Computed values

crystal, space group, case, method, E_vac − EF [eV]
CoWP, "Pnma, no. 62", "(010) surface, thickness t = 7.5 Å", DFT-r2SCAN, 4.8